Computed values

* In dangling-bond defect (two In–P back bonds, one In–O) in the interfacial region of Al2O3 on In-terminated InP(001), 0.4 Å into the InP from interface 2, the lower cation-terminated (001) face of InP against Al2O3, total charge +1, reaction: In-H + H in a bond of the channel → bare In + H2: HSE06 hybrid DFT (remark: one path at one site in one model; the atom ends bonded to another, not bare; the bonds that change differ from those named; not checked against measurements) relative energy of the final state (zero = isolated neutral dangling bond + H2 gas + hole at EV of InP) -1.51 eV